Simulation summary

PbAt2 (R-3m), two-dimensional structure, 2 ML
functional: DFT-PBEsol
ionisation energy: 5.78 eV

YSc2Cu, (110) film, about 8 Å thick (on the ordered crystal's own axes), with Li for the outermost Sc
functional: DFT-PBEsol
workfunction: 3.09 eV

TaCuRb2Se4 (P-1), Cd_Cu, sublattice concentration 1/4
functional: DFT-r2SCAN
total magnetization of the cell: 1 Bohr magnetons
maximum spin magnetic moment on a single atom: 0.237 Bohr magnetons

SnCd2O4 (Pbam), neutral V_Sn, relative to the pure elements, supercell of 28 atoms
functional: MACE-MPA-0 (machine-learned potential)
E_form: 10.35 eV

CrHf2B6 (P-31m), Ta_Hf, sublattice concentration 1/6
functional: DFT-HSE06
electronic DOS in a window of about ±0.4 eV centered on the Fermi energy: 0.134 states/eV per atom
degree of spin polarisation around EF: 47.42 %
total magnetization of the cell: 7.795 Bohr magnetons
maximum spin magnetic moment on a single atom: 2.807 Bohr magnetons

Sc2Ti2CBi2 (I4/mmm), (001) facet, 14.9 Å thick film
functional: DFT-r2SCAN
electronic DOS in a window of about ±0.2 eV centered on the Fermi energy: 0.694 states/eV per atom

dittmarite-type KH2MnPO5, (100) facet, 5.7 Å thick film
functional: PBEsol+DMFT
remark: not the ground state
largest lasting magnetic moment of any d shell in the paramagnetic regime: 4.847 Bohr magnetons
maximum short-time (τ = 0) d-shell moment: 4.862 Bohr magnetons

Sc2AsSe, (11-20) surface slab, t_film ≈ 10 Å, surface ∥ parent {110}_cubic, outermost Sc → Lu
functional: DFT-HSE06
workfunction: 2.94 eV

Al2GaCuRh2Hf3 (Cm)
functional: DFT-PBEsol
electronic DOS in a window of about ±0.4 eV centered on the Fermi energy: 0.377 states/eV per atom

GeS2 (I-42d), Bi_S, sublattice concentration 1/20
functional: AM05
total magnetization of the cell: 0.999 Bohr magnetons
maximum spin magnetic moment on a single atom: 0.513 Bohr magnetons

MoRh2Cu (I4/mmm), (100) surface, 3.8 Å film
functional: DFT-PBEsol
workfunction: 5.09 eV

Zn4MgS4Se (Imm2), (100) facet, 7.7 Å thick film
functional: DFT-HSE06
calculated bandgap energy: 3.37 eV